Computed values

TaSb₂ (C2/m, #12) by DFT (r2SCAN) -> incompressibility 109 GPa [experimental value: bulk modulus 131.2 GPa (monoclinic, third-order Birch-Murnaghan fit, high-pressure synchrotron XRD)]
La₃BeSbS₇ (P6₃, #173) by DFT (r2SCAN) -> incompressibility 47 GPa
Ba₂Co₅Ge₄ (C2/m, #12) by DFT (r2SCAN) -> incompressibility 64 GPa
AlZr₆N₄ (Cmcm, #63) by DFT (r2SCAN) -> incompressibility 189 GPa